DFT results

Task: estimate the vdW-DF2 result for Hf₅TiMo₂Ga₄ (Cm) (remark: doubtful: it includes the strain energy of another functional's geometry).
Answer: mixing enthalpy with respect to Cmmm Ti₃MoGa₂ and Cmmm Hf₃MoGa₂ 15.66 meV per atom